First-principles data

According to r2SCAN, an O atom (bonded to 2 In and 1 Ga; to 2 In, 1 Ga and 1 Zn without the defect; 2.91 Å from the defect) at interstitial H (charge -1; as H on metal; nearest metals Ga at 1.6 Å, In at 2.9 Å, Zn at 2.9 Å, In at 3.1 Å and Zn at 3.1 Å) in low-density a-InGaZnO₄ model with ρ = 4.75 g·cm⁻³ (remark: such values missed their lab check; a learned potential made the glass; the structure isn't a minimum in HSE06; usually not the lowest form at this charge; includes a lasting rearrangement of the glass) has a quadrupole coupling C_Q of ¹⁷O of 4.54 MHz and a field-gradient asymmetry η of 0.51.
At the r2SCAN ΔSCF on r2SCAN+rVV10 geometries level, a Cl atom (in CH3Cl2Si; bonded to Si, and to Ru of the surface; one of 2 alike) of reacted SiMeCl3 (split into CH3Cl2Si (on Ru) and Cl (on Ru)) on bare (0001)-oriented ruthenium surface (adsorbate coverage of 0.99 per nm²) (remark: not checked against measurements; other products may be lower) shows a core-level Cl 2p3/2 binding-energy shift (relative to Cl bonded to Si in gaseous SiMeCl3, after adding the adsorbate-free surface's work function) of -2.11 eV, an initial-state part of the Cl 2p3/2 shift (relative to Cl bonded to Si in gaseous SiMeCl3, after adding the adsorbate-free surface's work function) of 0.81 eV and a final-state (screening) part of the Cl 2p3/2 shift (relative to Cl bonded to Si in gaseous SiMeCl3, after adding the adsorbate-free surface's work function) of -2.92 eV.